First-principles data

Sr<sub>2</sub>Au<sub>4</sub>Ge<sub>3</sub>Sb (C222, #21), La-on-Sr substitution (La<sub>Sr</sub>), 1 in 6 by DFT-HSE06 -> density of states within about 0.4 eV of the Fermi level 0.310 states/eV per atom
CaSc2Pd2 (P4/mbm) by DFT-PBEsol -> elastic constant C44 23.66 GPa, Poisson's ratio (Hill average) 0.385, longitudinal speed of sound in a polycrystal 4.323 km/s, transverse speed of sound in a polycrystal 1.870 km/s, elastic Debye temperature 229.8 K
In<sub>3</sub>Ga<sub>3</sub>SeTe<sub>5</sub> (Cm, #8), sheet, 1 layer by DFT (LDA) (remark: doubtful) -> ionization potential 5.25 eV
CaMg<sub>3</sub>Zn(010) slab (P2<sub>1</sub>/m, #11), 4.3 Å film by DFT-PBEsol -> surface energy 0.78 J/m²
BaAuAl<sub>2</sub>Ge(100) slab (I4mm, #107), 13.3 Å film by DFT-r2SCAN -> surface energy 0.85 J/m²
Ta<sub>2</sub>Nb<sub>4</sub>MoC<sub>7</sub> (R-3m, #166) by DFT-PBEsol -> bulk modulus 332 GPa
Ni<sub>3</sub>Sn<sub>7</sub> (Im-3m, #229), neutral Sn-on-Ni antisite (Sn<sub>Ni</sub>), 40-atom cell by DFT-r2SCAN (remark: doubtful) -> density of states within about 0.4 eV of the Fermi level 0.447 states/eV per atom
Ca<sub>4</sub>Sn<sub>2</sub>N, (001) film, about 7 Å thick (on the ordered crystal's own axes), with Cd for the outermost Ca by DFT-HSE06 -> calculated band gap 0.00 eV
double perovskite Sr<sub>2</sub>LuBiO<sub>6</sub>(010) slab, 11.9 Å film by r2SCAN+D4 -> ionization potential 5.76 eV
FeCo<sub>2</sub>Pt<sub>5</sub>Ni<sub>2</sub>(110) slab (P2/m, #10), 9.2 Å film by DFT-HSE06 -> density of states within about 0.2 eV of the Fermi level 0.267 states/eV per atom, spin polarisation near the Fermi level -6.27 %, largest spin moment on one atom 3.597 μB
K<sub>2</sub>Pd<sub>3</sub>Se<sub>4</sub> (Fmmm, #69) by SevenNet-0 (machine-learned potential) -> formation energy -0.73 eV per atom
K<sub>2</sub>Pb<sub>2</sub>Ge<sub>2</sub>O<sub>7</sub> (P-3, #147), neutral vacant O site (Va<sub>O</sub>) (4-fold site), 26-atom cell, from the pure elements by SevenNet-l3i5 (machine-learned potential) -> formation energy 3.27 eV